First-principles data

1. Pt$_{2}$CoMg [P4/mmm, #123]: r2SCAN formation energy -0.50 eV/atom
2. SrLaZnTaO6 [P21]: HSE06 formation energy -2.93 eV/atom
3. Ta$_{3}$CdCaTl$_{3}$O$_{14}$ [C2/c, #15]: PBEsol bulk modulus 141 GPa
4. Mg2Zn [P63/mmc], (20-21) surface: r2SCAN surface energy 0.64 J/m2
5. ZrAgCsS$_{3}$ [Cmcm, #63]: r²SCAN+rVV10 shear modulus 26 GPa, Young's modulus 66 GPa
6. chalcopyrite ZnSnAs2 [I-42d], (110) surface: r2SCAN (remark: on (110), O next to Sn, H to As) barrier to splitting gaseous H2O in r2SCAN 0.01 eV, barrier to splitting adsorbed H2O in r2SCAN 0.81 eV, transition-state energy for splitting H2O in r2SCAN 0.01 eV, energy of H2O's fragments side by side in r2SCAN -0.77 eV
7. MgSc4(SH)2S6 [Imm2]: r2SCAN theoretical band gap 1.87 eV
8. orthorhombic perovskite GaGdO$_{3}$: r2SCAN density 8.14 g/cm³, energy above competing phases 24 meV/atom, cohesive energy 6.02 eV/atom
9. Ti$_{2}$PN [P6$_{3}$/mmc, #194]: r2SCAN bulk modulus 208 GPa
10. Ni$_{20}$Mo$_{3}$B$_{6}$ [Fm$\bar{3}$m, #225]: PBEsol formation energy -0.29 eV/atom
11. ScNiCu [I4mm]: r2SCAN formation energy -0.26 eV/atom
12. Ca$_{2}$Rb$_{3}$Br$_{7}$ [I4/mmm, #139]: r²SCAN+rVV10 density 3.36 g/cm³, energy above competing phases 35 meV/atom, cohesive energy 3.59 eV/atom
13. Ti$_{9}$B$_{4}$C$_{7}$ [R$\bar{3}$m, #166]: r2SCAN density 4.80 g/cm³, energy above competing phases 11 meV/atom, cohesive energy 7.02 eV/atom, states at Fermi level 0.24 per eV per atom
14. Pt$_{2}$AgO$_{6}$ [P4$_{2}$/mnm, #136], (110) face: r2SCAN work function 7.03 eV
15. La$_{2}$PbSb$_{2}$Te$_{3}$ [P4/nmm, #129], (001) face: r²SCAN+rVV10 work function 4.22 eV
16. SnCs$_{2}$Te$_{3}$ [Cmce, #64]: HSE06 theoretical band gap 1.69 eV
17. ZnRb$_{2}$O$_{2}$ [Ibam, #72]: HSE06 theoretical band gap 3.71 eV
18. Pt$_{5}$AgF$_{28}$ [P$\bar{1}$, #2]: r2SCAN (remark: the magnetic order is undecided) largest atomic moment 0.52 μB, magnetisation 0.15 T, size of the spin polarisation at Fermi level 100 %, lead of parallel spins over the best other order 1 meV per magnetic atom
19. TiCs$_{2}$Cl$_{4}$ [C2/c, #15]: r²SCAN+U formation energy -2.14 eV/atom
20. AlVSi14C16 [No. 156]: r2SCAN volume 10.5 Å³/atom
21. In$_{2}$Sc$_{3}$Cu$_{5}$O$_{10}$ [C222$_{1}$, #20]: r2SCAN volume 13.1 Å³/atom
22. ZrRu$_{2}$Ge [Fm$\bar{3}$m, #225]: HSE06 magnetic moment 0.00 μB/atom
23. Al$_{2}$GaInO$_{6}$ [C2/c, #15]: r2SCAN magnetic moment 0.00 μB/atom
24. Hf$_{8}$C$_{5}$ [R$\bar{3}$m, #166]: r2SCAN density 12.48 g/cm³, energy above competing phases 26 meV/atom, cohesive energy 7.71 eV/atom, states at Fermi level 0.30 per eV per atom
25. Bi$_{2}$Ge$_{3}$Te$_{6}$ [R$\bar{3}$m, #166]: r²SCAN+rVV10 bulk modulus 37 GPa
26. CoFeHf [Imma, #74], (121) face: r2SCAN work function 4.12 eV
27. TaSbO$_{5}$ [Cc, #9]: HSE06 theoretical band gap 4.09 eV
28. MgVO2 [R-3m], neutral Mg vacancy, Mg-rich: r2SCAN formation energy 1.68 eV
29. Sc(SH)S [P3m1]: HSE06 theoretical band gap 3.17 eV
30. Bi16O25 [P1]: r2SCAN volume 17.0 Å³/atom
31. Pb$_{2}$SrSbAs [R3m, #160]: rev-vdW-DF2 density 7.11 g/cm³, energy above competing phases 7 meV/atom
32. La$_{4}$C$_{9}$ [I$\bar{4}$3d, #220]: r²SCAN+rVV10 density 5.42 g/cm³, energy above competing phases 45 meV/atom, cohesive energy 6.91 eV/atom